Calculated properties

crystal, symmetry, case, theory, remark, result
3C-SiC, F-43m, "interstitial Cr, charge +1, 5 unpaired electrons, no free-carrier scattering", PBEsol (partly with r²SCAN force constants) + T-matrix and Boltzmann transport, "the same calculation in r2SCAN missed its lab check on dopants that give free carriers; the defect's scattering is probably a little low; leaves out scattering by the defect's spin or reorientation; may not be converged in the phonon mesh; rough, as it's largely extrapolated to long waves", κ_lat(300 K) at a defect concentration of 1×10²¹ cm⁻³ 83.5 W m-1 K-1
β-Si3N4, P63/m, "Hf on Si's site, charge -2, no free-carrier scattering, 1e20 defects/cm³, averaged over directions", PBEsol (partly with r²SCAN force constants) + T-matrix and Boltzmann transport, the same calculation in r2SCAN missed its lab check on dopants that give free carriers; the defect's scattering is probably a little low; this method makes the pure crystal's conductivity far too high, phonon thermal conductivity k_ph at room temperature for a Casimir length of 20 nm 13.4 W m-1 K-1; phonon thermal conductivity k_ph at room temperature for a Casimir length of 100 nm 20.5 W m-1 K-1; phonon thermal conductivity k_ph at room temperature for a Casimir length of 1000 nm 27.7 W m-1 K-1
ZnInGaO4, R3m, "Gd on Zn's site, ordered model, charge +1, no free-carrier scattering, 1e20 defects/cm³", HSE06 (partly with r²SCAN force constants) + T-matrix and Boltzmann transport, "the same calculation in r2SCAN missed its lab check on dopants that give free carriers; the defect's scattering is probably a little low; the real, disordered material conducts heat much less well", in-plane (⊥ c) lattice thermal conductivity at room temperature 19.1 W m-1 K-1; lattice thermal conductivity along the c axis at room temperature 13.0 W m-1 K-1
silicon (Si), -, "copper at an interstitial site, neutral, 1 unpaired electron, 1e20 defects/cm³", r²SCAN + T-matrix and Boltzmann transport, this method missed its lab check; leaves out scattering by the defect's spin or reorientation; sensitive to a small gap between the defect's levels, phonon thermal conductivity k_ph at room temperature for a Casimir length of 20 nm 14.7 W m-1 K-1; phonon thermal conductivity k_ph at room temperature for a Casimir length of 100 nm 30.2 W m-1 K-1; phonon thermal conductivity k_ph at room temperature for a Casimir length of 1000 nm 46.9 W m-1 K-1
C, Fd-3m, "interstitial Na, charge -1, no free-carrier scattering, 1e20 defects/cm³", HSE06 (partly with r²SCAN force constants) + T-matrix and Boltzmann transport, "the same calculation in r2SCAN missed its lab check on dopants that give free carriers; from a small supercell, whose images affect the defect strongly", "κ_L (300 K, massless defect, IFC perturbation only) 661 W m-1 K-1"
zinc-blende InAs, F-43m, "Gd on In's site, neutral", r²SCAN + T-matrix and Boltzmann transport, this method missed its lab check; the host's gap nearly or wholly closes in this functional, phonon thermal conductivity at room temperature and a defect density of 1 × 10¹⁷ cm⁻³ 24.1 W m-1 K-1; lattice thermal conductivity at room temperature for a defect concentration of 1 × 10¹⁸ cm⁻³ 23.6 W m-1 K-1; phononic thermal conductivity at room temperature with 1 × 10¹⁹ defects per cubic centimetre 20.1 W m-1 K-1; lattice thermal conductivity at room temperature for a defect concentration of 1 × 10²⁰ cm⁻³ 12.5 W m-1 K-1; κ_lat(300 K) at a defect concentration of 1×10²¹ cm⁻³ 6.16 W m-1 K-1
gallium arsenide (GaAs), -, "manganese at an interstitial site, charge +2, 5 unpaired electrons, no free-carrier scattering", r²SCAN + T-matrix and Boltzmann transport, this method missed its lab check on dopants that give free carriers; the defect's scattering is probably a little low; leaves out scattering by the defect's spin or reorientation, phonon thermal conductivity at room temperature and a defect density of 1 × 10¹⁷ cm⁻³ 42.5 W m-1 K-1; lattice thermal conductivity at room temperature for a defect concentration of 1 × 10¹⁸ cm⁻³ 42.3 W m-1 K-1; phononic thermal conductivity at room temperature with 1 × 10¹⁹ defects per cubic centimetre 40.4 W m-1 K-1; lattice thermal conductivity at room temperature for a defect concentration of 1 × 10²⁰ cm⁻³ 30.2 W m-1 K-1; κ_lat(300 K) at a defect concentration of 1×10²¹ cm⁻³ 14.2 W m-1 K-1
bixbyite indium oxide, Ia3̄, "sodium-on-indium substitution, C2-symmetric In site, charge -2, no free-carrier scattering, 1e20 defects/cm³", r²SCAN + T-matrix and Boltzmann transport, this method missed its lab check on dopants that give free carriers; the change in the bonds probably reaches beyond the atoms calculated, lattice thermal conductivity κ_L at room temperature in the mass-only approximation for defect scattering 12.9 W m-1 K-1